Simulation summary

Formula, Symmetry, System, Theory, Specific surface energy [J/m^2]
DyRhO₃(102), Pnma, -, DFT (r2SCAN), 2.04
AgMgGaTe₃(110), Cc, -, r²SCAN+rVV10, 0.48
PtICl(010), P1̄, -, r²SCAN+rVV10, 0.15
AgIn₂AsS₂(101), Cc, -, r²SCAN+rVV10, 0.55
Nb3Cu2, I4/mmm, (001) surface, DFT (r2SCAN), 2.13
Bi₆O₈S(101̄4), R3̄, -, DFT (r2SCAN), 0.30
CaCd₇O₈(101̄0), P6̄m2, -, DFT (r2SCAN), 0.84
cubic Laves phase ZrCo₂(210), -, -, DFT (r2SCAN), 2.38
CsCu₄Se₃(103), P4/mmm, -, DFT (r2SCAN), 0.25
ZrTi₂Bi(001), Cmcm, -, DFT (r2SCAN), 1.30
Ti₈C₃N₄(001), C2/m, -, DFT (r2SCAN), 1.75
Rb3InSb2, Ibam, (010) surface, r²SCAN+rVV10, 0.21